Simulation summary

formula & symmetry & method & result & observed \\
\hline
Rb2WSe4 & Pnma & r²SCAN+rVV10 & shear modulus 10 GPa; Young's modulus 25 GPa & - \\
zinc tellurite & Pbca, no. 61 & r2SCAN & net magnetic moment 0.00 μB/atom & - \\
SrMn2O4 & R-3m & r²SCAN+U+rVV10 & volume 13.3 Å³/atom & - \\
CuCdBS$_3$ & P1, no. 1 & HSEsol & volume 16.8 Å³/atom & - \\
titanium diantimonide & I4/mcm, no. 140 & the RPA on formation and cohesion (on PBEsol's orbitals) & cohesive energy by the RPA 3.74 eV per atom & - \\
La$_2$Ir$_5$PbB$_2$ & P4/mbm, no. 127 & r2SCAN & density 14.75 g/cm³; energy above competing phases 217 meV/atom; cohesive energy 6.35 eV/atom; states at Fermi level 0.28 per eV per atom & - \\
KLi$_2$Br$_3$ & P-4m2, no. 115 & r²SCAN+rVV10 & density 3.07 g/cm³; energy above competing phases 24 meV/atom; cohesive energy 3.23 eV/atom & - \\
RbBa$_2$Nb$_3$O$_{10}$ & Cmcm, no. 63 & evGW0 from r²SCAN & least direct gap by evGW0 3.32 eV & - \\
A15 Mo$_3$Al & - & PBE & density 8.54 g/cm³; energy above competing phases -122 meV/atom; cohesive energy 5.83 eV/atom; states at Fermi level 0.46 per eV per atom & density 8.619 g/cm³ (X-ray) \\
Tl5AsS4 & Cm & PBEsol & net magnetic moment 0.00 μB/atom & - \\
ZnNiO2 & P4/mmm & r2SCAN & bulk modulus 205 GPa & - \\
Li2Si2O5 & P-4 & r2SCAN & bulk modulus 56 GPa & - \\
Cs2YSb2 & Immm & r2SCAN & net magnetic moment 0.00 μB/atom & - \\
Li2ZrSe3 & P63/mcm & PBE & volume 21.1 Å³/atom & - \\
Sr2Cu(SeO3)2Cl2 & P21/c & r2SCAN & largest atomic moment 0.69 μB; magnetisation 0.00 T; lead of parallel spins over the best other order -12 meV per magnetic atom & - \\
YAcCl$_6$ & P-3, no. 147 & HSE06 & calculated least direct gap 5.77 eV & - \\